| formula | space group | functional | result | measured |
|---|---|---|---|---|
| Tl₆TeO₆ | No. 148 | r2SCAN+U | crystallographic density Dx 9.51 g/cc; decomposition energy (negative if stable) -40 meV/atom | - |
| SnO | No. 31 | HSE06 hybrid DFT | calculated band gap 2.08 eV | SnO (P4/nmm): band gap = 0.7 eV |
| Cu₂BeGeSe₄(1 1 1) | No. 121 | r2SCAN meta-GGA | γ_surf 0.44 J/m2 | - |
| Sc₃Ni₄Si₄ | No. 71 | r2SCAN+rVV10 | smallest eigenvalue of the plasma frequency tensor 2.12 eV; intermediate-to-maximum principal plasma frequency ratio 0.80; Q_LSP (−ε′/ε″) at 633 nm 0.00 | - |